Calculations on TiTa₂O₃ (P4/mmm, tetragonal) with r²SCAN yield a total magnetic moment per atom of 0.00 Bohr magnetons per atom.
Calculations on OsP₄ (P1̄, triclinic) with r2SCAN+rVV10 yield a total magnetic moment per atom of 0.00 Bohr magnetons per atom.
With r2SCAN+rVV10, we obtain for Hf₂₁Te₈Se₆ (Imm2, orthorhombic) a total magnetic moment per atom of 0.00 Bohr magnetons per atom.
Calculations on La₄Bi₂O₉ (P1, triclinic) with r²SCAN yield a total magnetic moment per atom of 0.00 Bohr magnetons per atom.
With r²SCAN, we obtain for LiCu3 (I4/mmm) a total magnetic moment per atom of 0.00 Bohr magnetons per atom.
Calculations on NaHg₂GaTe₄ (I4̄2m, tetragonal) with r2SCAN+rVV10 yield a total magnetic moment per atom of 0.00 Bohr magnetons per atom.
Calculations on Ba5Sr2O5(O2)2 (P-1) with r²SCAN yield a total magnetic moment per atom of 0.00 Bohr magnetons per atom.
Calculations on Hf5Zr4N10 (P63/mmc) with r²SCAN yield a total magnetic moment per atom of 0.00 Bohr magnetons per atom.
Calculations on Ag₅Au₂In₅(SO₄)₁₂ (P1̄, triclinic) with HSE yield a total magnetic moment per atom of 0.00 Bohr magnetons per atom.
With r2SCAN+rVV10, we obtain for LiZnGaAs₂ (I2₁2₁2₁, orthorhombic) a total magnetic moment per atom of 0.00 Bohr magnetons per atom.
With r2SCAN+rVV10, we obtain for Tl₄TiS₄ (P2₁/m, monoclinic) a total magnetic moment per atom of 0.00 Bohr magnetons per atom.
With r²SCAN, we obtain for PtGaSi (P4/nmm, tetragonal) a total magnetic moment per atom of 0.00 Bohr magnetons per atom.